CaCO3(0001) (R-3c) covered by Sb(0001) (R-3m) by r²SCAN+rVV10 (remark: this method failed a lab check: work of separation) -> work per unit area to separate the interface into two free surfaces 0.222 J m-2
interface of SiGe (Ge content 96.875%) with ZnSeTe (Te content 43.75%), strained to In0.125Ga0.875As (110) by HSE06 with spin–orbit coupling (remark: this method failed a lab check: barrier for electrons) -> conduction band discontinuity ΔEc (positive if higher in ZnSe0.5625Te0.4375) 0.447 eV
trigonal TaVC (P3m1) by r2SCAN -> G 126 GPa, elastic modulus (E) 323 GPa
P63/mmc BN(0001) on P-3m1 Ho2O2Se(0001) by r²SCAN+rVV10 with HSE06 band edges (remark: 4f levels left out) -> valence band discontinuity ΔEv (positive if higher in BN) -1.92 eV, conduction band discontinuity ΔEc (positive if higher in BN) 0.632 eV
Pmmn Ag3Sn(001) on R-3c TeO3(10-11) by r²SCAN+rVV10 -> shortest interfacial contact distance 1.97 Å, interface dipole (ID) -1.66 eV
InS(010) (Pnnm) covered by PbI2(0001) (P63mc) [4H polytype] by r²SCAN+rVV10 -> work per unit area to separate the interface into two free surfaces 0.205 J m-2, shortest interfacial contact distance 3.77 Å, interface dipole (ID) -0.256 eV
P63/mmc Sm(0001) on Fm-3m CaO(100) by r²SCAN+rVV10 -> shortest interfacial contact distance 2.52 Å, interface dipole (ID) 2.61 eV
NaF(100) (Fm-3m)/Ba3V2O8(01-12) (R-3m) stack by r²SCAN+rVV10 with HSE06 band edges -> valence band discontinuity ΔEv (positive if higher in NaF) -1.70 eV, conduction band discontinuity ΔEc (positive if higher in NaF) 1.79 eV
C14 Ti2Ni3Si, partner: Al(111) by r²SCAN+rVV10 -> interfacial adhesion work W_adh with Al(111) at the r²SCAN+rVV10 level 4.52 J m-2, r2SCAN+rVV10 wetting ratio with Al(111) 2.06
film of W(110) on LaScO3(001) (orthorhombic perovskite structure) by r²SCAN+rVV10 -> interfacial distance 1.46 Å
Fm-3m Pd(111) on P4/mmm MnPt(101) by r²SCAN+rVV10 -> work per unit area to separate the interface into two free surfaces 4.18 J m-2, shortest interfacial contact distance 2.68 Å, contact potential difference Φ(Pd) − Φ(MnPt) 0.330 eV
orthorhombic ErIrB4 (Pbam) by r2SCAN -> crystal density 11.05 g/cm3, energy above the convex hull of competing phases -21 meV atom⁻¹, N(EF) 0.18 per eV per atom